Calculated properties

formula; space group; case; theory; remark; diffusion barrier in the (100) plane without zero-point correction [eV]; diffusion barrier in the (100) plane with r2SCAN zero-point correction [eV]
NiSi; Pnma, No. 62; S_i migration, at the energy minimum S displaces one Ni atom and sits on its lattice site; PBEsol on rescaled r2SCAN geometries; "not checked against measurements; the small cell strains the saddle, raising its energy; the barrier within one plane is at rougher settings; an unconverged hop may be higher; a lower path may have been missed"; 1.48; 1.48
Ni2Si; Pnma; H migration by the interstitial mechanism; r2SCAN+rVV10 on rescaled r2SCAN geometries; "not checked against measurements; reaching this path from the most stable site may cost more"; 0.49; 0.51